DFT results

## gas-phase abstraction TiCpCl3 + SiCl3 → TiCpCl2 + SiCl4
ωB97M-V//ωB97X-D3(BJ) results
remark: this method missed its lab check on transition metals' reaction enthalpies
ΔH$_{rxn}$ at 298 K: -138.7 kJ mol⁻¹
Gibbs free energy of reaction at 100 °C and 1 bar: -131.9 kJ mol⁻¹
Gibbs free energy of reaction at 200 °C and 1 bar: -129.8 kJ mol⁻¹
Gibbs free energy of reaction at 300 °C and 1 bar: -127.7 kJ mol⁻¹
Gibbs free energy of reaction at 400 °C and 1 bar: -125.6 kJ mol⁻¹

## gas-phase reaction ReF$_6$ + HI → ReF$_5$I + HF
r2SCAN-D4//ωB97X-D3(BJ) results
remark: the same calculation in ωB97M-V missed its lab check on transition metals' reaction enthalpies; strong spin-orbit coupling is left out
ΔH$_{rxn}$ at 298 K: 11.7 kJ mol⁻¹